First-principles data

When unstrained Si3N4 (c (cubic), Fd-3m) is measured, the band gap is 4.8 eV. We ran DFT (PBE) on beta-silicon nitride (+1.6% strain along [0001], no Poisson relaxation) and found that its calculated smallest direct gap is 4.223 eV.